DFT results

Calculations on the bimolecular gas-phase exchange RuCl4 + AlI3 → RuCl3I + AlClI2 with ωB97X-D3(BJ) yield a r(Al-I) for the reacting bond of reactant 2 of 2.43 Å, a second-reactant Mayer bond order for the Al–I bond that undergoes reaction of 1.29 and a q(Al) (Hirshfeld, second reactant) of 0.35 e. Calculations on an intermediate in the gas-phase exchange of ligands between NbI5 and Al(CH3)2Cl to give NbClI4 and Al(CH3)2I (singlet spin state, old bonds retained alongside the new) with ωB97X-D3(BJ) yield a separation of the aluminum and iodine atoms between which the reaction forms a bond of 2.64 Å and a Mayer bond order of the new Al–I bond made by the reaction of 0.55. Calculations on an intermediate in the gas-phase exchange of ligands between CuI and Al(C2H5)3 to give Cu(C2H5) and Al(C2H5)2I (singlet spin state, old bonds retained alongside the new) with ωB97X-D3(BJ) yield a separation of the aluminum and iodine atoms between which the reaction forms a bond of 2.83 Å and a Mayer bond order of the new Al–I bond made by the reaction of 0.40. Calculations on the reactant complex (RC) for the ligand-exchange reaction HfH2I2 + AlH3 → HfH3I + AlH2I in the gas phase (singlet spin state) with ωB97X-D3(BJ) yield a separation of the aluminum and iodine atoms between which the reaction forms a bond of 4.51 Å and a Mayer bond order of the new Al–I bond made by the reaction of 0.00.